With DD-r²SCANH with spin-orbit coupling, we obtain for SnSi2O6 (C2/c) a calculated energy band gap of 7.40 eV.